When niobium molybdenum silicide (NbMoSi₄) (C2/m) is calculated with r²SCAN, the dimensionless electron–phonon coupling λel-ph is 0.272 and the conduction-electron mean free path at 300 K is 10.54 nm.

When the Zr-Ag-Zn compound ZrAgZn₂ (F4̄3m) is calculated with r²SCAN, the dimensionless electron–phonon coupling λel-ph is 0.503 and the conduction-electron mean free path at 300 K is 5.336 nm.

We ran r²SCAN on magnesium yttrium oxide (MgY₃O) (Pm3̄m) and found that its dimensionless electron–phonon coupling λel-ph is 0.230 and its conduction-electron mean free path at 300 K is 8.900 nm.

When FeB-type TiSi (Pnma) (-1% biaxial strain in the (001) plane) is calculated with r²SCAN, the dimensionless electron–phonon coupling λel-ph is 0.117 and the conduction-electron mean free path at 300 K is 16.33 nm.

When tantalum tungsten molybdenum arsenide (TaWMo₂As₄) (Amm2) (on the lattice of TaWMo2P4) is calculated with PBEsol, the dimensionless electron–phonon coupling λel-ph is 0.236 and the conduction-electron mean free path at 300 K is 10.00 nm.

When the Mo-W compound Mo₃W₅ (Pmm2) (on the lattice of Nb3W5) is calculated with r²SCAN, the dimensionless electron–phonon coupling λel-ph is 0.281 and the conduction-electron mean free path at 300 K is 9.717 nm.

When hafnium zirconium carbide (HfZr₃C₄) (Pm3̄m) is calculated with PBEsol, the dimensionless electron–phonon coupling λel-ph is 0.175 and the conduction-electron mean free path at 300 K is 21.05 nm.

We ran PBEsol on the Au-Sn compound AuSn (P2₁/m) and found that its dimensionless electron–phonon coupling λel-ph is 0.670 and its conduction-electron mean free path at 300 K is 7.910 nm.